Computed values

Crystal	System	Theory	Remark	Minimum pseudocubic lattice parameter [Å]	Intermediate pseudo-cubic cell parameter [Å]	Long-axis lattice parameter of the pseudocubic cell [Å]
magnesium and niobium co-doped ZrO2, antipolar orthorhombic phase (Pbca), at 6.25% and 12.5% of cation sites, respectively	stress-free, one quasi-random Zr26Nb4Mg2O64 cell	GGA-PBEsol	not checked against measurements	4.994	5.051	5.222
polar orthorhombic (Pca21) HfO2 with La on 6.25% of the cation sites and compensating vacancies on 1.56% of the O sites	clamped to the polar phase's (111) plane at -3% biaxial strain, in its own lowest orientation, one quasi-random Hf30La2O63 cell	r²SCAN	not checked against measurements	5.030	5.074	5.218
ZrO2 + 6.25 at.% Ga (cation basis), orthorhombic Pbca, antipolar, with 1.56% of O sites empty to balance the dopant charge	clamped to the polar phase's (111) plane at +3% biaxial strain, in its own lowest orientation, one quasi-random Zr30Ga2O63 cell	LDA	not checked against measurements	5.050	5.087	5.241
polar orthorhombic (Pca21) ZrO2 with La on 6.25% of the cation sites and compensating vacancies on 1.56% of the O sites	clamped to the polar phase's (001) plane at -2% biaxial strain, in its own lowest orientation, one quasi-random Zr30La2O63 cell	GGA-PBEsol	not checked against measurements	4.975	5.179	5.307
polar Pca2₁ phase of Hf0.5Zr0.5O2 with 6.25 cat.% Ba and compensating vacancies on 3.12% of O sites	clamped to the polar phase's (001) plane at -2% biaxial strain, in its own lowest orientation, one quasi-random Hf15Zr15Ba2O62 cell	r²SCAN	not checked against measurements	4.950	5.206	5.331
P21/c ZrO2 with 6.25% of the cations replaced by Sn	clamped to the polar phase's (001) plane at -2% biaxial strain, in its own lowest orientation, one quasi-random Zr30Sn2O64 cell	GGA-PBEsol	not checked against measurements	4.947	5.158	5.374
aluminum and tungsten co-doped HfO2, monoclinic P21/c polymorph, 6.25% and 3.12% of cation sites respectively	stress-free, one quasi-random Hf29Al2WO64 cell	r2SCAN+rVV10	not checked against measurements	5.072	5.126	5.282
ZrO2 + 12.5 at.% Ga (cation basis), orthorhombic Pbca, antipolar, with 3.12% of O sites empty to balance the dopant charge	clamped to the polar phase's (111) plane at +2% biaxial strain, in its own lowest orientation, one quasi-random Zr28Ga4O62 cell	r²SCAN	not checked against measurements	5.076	5.134	5.275